DFT (r2SCAN) run on LaFeSi3 [I4mm] finished: London penetration depth without defects in r2SCAN, with any correction for spin-orbit coupling = 66 nm, coherence length without defects in r2SCAN, with any correction for spin-orbit coupling = 3887 nm, product of λ and the phonons' mean square energy in r2SCAN, with any correction for spin-orbit coupling = 258 meV², logarithmic mean energy of the phonons that couple in r2SCAN, with any correction for spin-orbit coupling = 23.5 meV